With HSE06, we obtain for orthorhombic PbZr4Ge [Imma] a calculated band gap of 0.00 eV.
With SevenNet-0 (machine-learned potential), we obtain for Ba3Sr3As2PBr3 [Cm] (+3.6% biaxial strain in the (010) plane, other dimensions held) an energy relative to the unstrained cell of 12.24 meV/atom and a mean in-plane stress, positive in tension of 1.298 GPa.
With WC, we obtain for cubic IrNbTa2 [Fm-3m] a density of states within about 0.2 eV of the Fermi level of 0.443 states/eV per atom and a mean Fermi velocity of 3.574 10⁵ m/s.
With r²SCAN, we obtain for tetragonal AlCrMn [P4/nmm] a volume of 11.8 Å³/atom.